HSE06 + SOC predicts that mobile electrons in orthorhombic YNbRh2Sb2 (space group Pmn21, No. 31) has a (PF/τ)_max (300 K) of 6.5 ×10¹⁰ W/(m K² s), a (PF/τ)_max (600 K) of 23 ×10¹⁰ W/(m K² s) and a (PF/τ)_max (900 K) of 41 ×10¹⁰ W/(m K² s). HSE06 + SOC predicts that positive charge carriers (holes) in monoclinic scandium(III) sulfide (Sc2S3) (space group C2/c, No. 15) has a highest power factor normalised by the relaxation time at 300 K with a Seebeck coefficient of magnitude no less than 100 microvolts per K of 5.3 ×10¹⁰ W/(m K² s).